First-principles data

With HISS, we obtain for Pb substituting for Ge in Pd6Ge2As in P31m (1 in 12) a density of states within about 0.4 eV of the Fermi level of 0.190 states/eV per atom.
Calculations on Pt3Al in Pm-3m with rev-vdW-DF2 yield a density of states within about 0.4 eV of the Fermi level of 0.584 states/eV per atom.
Calculations on Al4BN2As3 in Cm with hybrid DFT (HSE06) yield a density of states within about 0.4 eV of the Fermi level of 0.090 states/eV per atom.
With hybrid DFT (HSE06), we obtain for Sc3NiGa2Al3 in P31m a density of states within about 0.4 eV of the Fermi level of 0.224 states/eV per atom.
With DFT-LDA, we obtain for Ba substituting for Sr in SrAuSi in P-3m1 (1 in 18) a density of states within about 0.4 eV of the Fermi level of 0.634 states/eV per atom.
Calculations on a Sb_Te center (4-fold site) in Sc4GeTe4 in C2/m (1 in 24) with DFT (PBEsol) yield a density of states within about 0.4 eV of the Fermi level of 0.230 states/eV per atom.
Calculations on a S_Se center (site 1 of 2) in Pd3CuSe6 in R3 (1 in 24) with hybrid DFT (HSE06) yield a density of states within about 0.4 eV of the Fermi level of 0.309 states/eV per atom.
Calculations on UCuO4 in P21/c with DFT (r2SCAN) yield a density of states within about 0.4 eV of the Fermi level of 0.399 states/eV per atom.